According to MACE-MPA-0 (machine-learned potential), CsAgO2 (space group C2/c) has a formation energy of -0.80 eV/atom.
According to r2SCAN+SOC, InGa3P2Sb2 (space group P3m1) (+1.5% biaxial strain in the (0001) plane) has an electronic density of states near the Fermi level (within about 0.2 eV) of 0.026 states/eV per atom, an energy relative to the unstrained structure of 5.042 meV per atom and a ⟨σ∥⟩ (tension positive) of 2.028 GPa.
At the r2SCAN level, CuZnAs (space group P63mc) (+1.6% biaxial strain in the (11-20) plane) shows a perpendicular strain ε⊥ along the (11-20) normal of -1.303 %.
According to r2SCAN, Zr2AlSb3 (space group P-4m2) has an intrinsic resistivity at 300 K of 30.9 micro-ohm cm.
According to LDA, RbCaIrH6 (space group F-43m) has a formation energy of -0.60 eV/atom.
At the r2SCAN level, BeCdSn2As4 (space group I-4) shows an a of 5.842 angstrom, a unit-cell edge length c of 11.78 angstrom, a ρ_calc of 5.440 g cm⁻³ and an avg. NN distance rNN of 2.420 angstrom.
At the PBEsol level, ScIn2GaN4 (space group C2/m) (+1.5% biaxial strain in the (010) plane) shows a mean atomic volume of 11.7 A^3/atom.
According to TASK, Cu2B2S3Se (space group C2) has an electron effective mass of 0.42 m_e.
According to r2SCAN, B2 TiCo (space group Pm-3m) (+2% biaxial strain in the (110) plane) has a magnetic moment of 0.44 μB per atom.
At the GFN1-xTB (tight binding) level, dititanium oxide (Ti2O) (space group Cmcm) shows a mean atomic volume of 12.7 A^3/atom.
At the GFN1-xTB (tight binding) level, Ga2AlP2As (space group Imm2) (+2% biaxial strain in the (010) plane) shows an energy relative to the unstrained structure of 7.253 meV per atom and a ⟨σ∥⟩ (tension positive) of 2.554 GPa.
According to TASK, RbSrCaO6I (space group R3) (remark: doubtful) has a harmonic mean of the directional hole effective masses of 3.672 m_e.